formula  system  functional  remark  result
perovskite modification of BaZrO3  (001) film at +1% biaxial strain, space group Fmmm  r2SCAN+rVV10  not checked against measurements; its symmetry isn't settled  share of O in the valence band edge 0.99; share of Zr in the conduction band edge 0.89; share of Ba in the conduction band edge 0.07
rutile TiO2 with 1 Al for Ti and 1 F for O in 8 formula units  lowest arrangement found, (110) film clamped to the lattice of SnO2, space group P1  r2SCAN+rVV10  not checked against measurements  share of O in the valence band edge 0.98; share of Ti in the conduction band edge 0.93; share of O in the conduction band edge 0.07
rutile cell of 8 TiO2 formula units in which silicon replaces 1 of the titanium atoms  (110) epitaxy on SnO2, misfit fully accommodated elastically, film symmetry P1  r2SCAN+rVV10  not checked against measurements; for one orientation of the dopants  share of O in the valence band edge 0.98; share of Ti in the conduction band edge 0.92; share of O in the conduction band edge 0.08
rutile cell of 8 TiO2 formula units in which zirconium replaces 1 of the titanium atoms  (101) epitaxy on SnO2, misfit fully accommodated elastically, film symmetry P1  r2SCAN+rVV10  not checked against measurements; for one orientation of the dopants  share of O in the valence band edge 0.96; share of Ti in the conduction band edge 0.95
anatase-phase TiO2 with 1 Ti replaced by Mg and 2 O replaced by F in a cell of 16 formula units  most stable of the configurations tested, unstressed, C2 space group  r2SCAN+rVV10  not checked against measurements  share of O in the valence band edge 0.97; share of Ti in the conduction band edge 0.98
anatase (TiO2)_8 containing 3 substitutional Si at Ti positions  space group P2, single quasi-random configuration, relaxed stress-free cell  r2SCAN+rVV10  not checked against measurements  share of O in the valence band edge 0.98; share of Ti in the conduction band edge 0.98
perovskite-phase SrTiO3 with Ba occupying 1 of the Sr sites in 4 formula units  (001) film, 0% epitaxial strain, Pm phase  r2SCAN+rVV10  not checked against measurements; for one orientation of the dopants  share of O in the valence band edge 0.99; share of Ti in the conduction band edge 0.92; share of O in the conduction band edge 0.05
anatase TiO2 with 1 Y for Ti and 1 Sb for Ti in 8 formula units  lowest arrangement found, stress-free, space group P1  r2SCAN+rVV10  not checked against measurements  share of O in the valence band edge 0.97; share of Ti in the conduction band edge 0.97
(001) MgO/BeO superlattice in the rock-salt structure  2 and 1 cation planes in turn, stress-free, space group Cc  r2SCAN+rVV10  not checked against measurements; the rock-salt cell is probably only metastable; functionals give different forms of the rock-salt cell; functionals give different space groups  share of O in the valence band edge 0.96; share of O in the conduction band edge 0.49; share of Be in the conduction band edge 0.26; share of Mg in the conduction band edge 0.24
rock-salt MgO with 1 Be for Mg in 16 formula units  (001) film clamped to the lattice of NbN, space group Cm  r2SCAN+rVV10  not checked against measurements  share of O in the valence band edge 0.98; share of O in the conduction band edge 0.50; share of Mg in the conduction band edge 0.45; share of Be in the conduction band edge 0.05
Ruddlesden-Popper phase Sr3Ti2O7  (001) film at -2% biaxial strain, space group Ccce  r2SCAN+rVV10  not checked against measurements  share of O in the valence band edge 0.97; share of Ti in the conduction band edge 0.95
rutile cell of 12 TiO2 formula units in which 2 Mg and 4 Ta occupy Ti sites  lowest arrangement found, stress-free, space group Cmmm  r2SCAN+rVV10  not checked against measurements  share of O in the valence band edge 0.99; share of Ti in the conduction band edge 0.77; share of Ta in the conduction band edge 0.18; share of O in the conduction band edge 0.05
TiO2 (anatase, 8 f.u.) with Ti partially replaced by 2 Sc and 2 Sb  most stable of the configurations tested, unstressed, P2221 space group  r2SCAN+rVV10  not checked against measurements  share of O in the valence band edge 0.97; share of Ti in the conduction band edge 0.78; share of O in the conduction band edge 0.14; share of Sb in the conduction band edge 0.07
rutile-structured TiO2 with 2 calcium substituted for titanium and 2 missing oxygen atoms per 8 formula units  lowest arrangement found, stress-free, space group Ima2  r2SCAN+rVV10  not checked against measurements; the rutile cell is probably only metastable; the rutile cell is partly reconstructed  share of O in the valence band edge 0.98; share of Ti in the conduction band edge 0.91; share of O in the conduction band edge 0.08
(111)-stacked superlattice of perovskite-structured SrTiO3 and SrHfO3  1 + 3 cation planes per period, cell relaxed to zero stress, P21/c  r2SCAN+rVV10  not checked against measurements  share of O in the valence band edge 0.95; share of Ti in the conduction band edge 0.75; share of Hf in the conduction band edge 0.15; share of O in the conduction band edge 0.06
(001)-stacked superlattice of perovskite-structured SrTiO3 and BaTiO3  2 and 2 cation planes in turn, stress-free, space group Cm  r2SCAN+rVV10  not checked against measurements  share of O in the valence band edge 0.99; share of Ti in the conduction band edge 0.92; share of O in the conduction band edge 0.06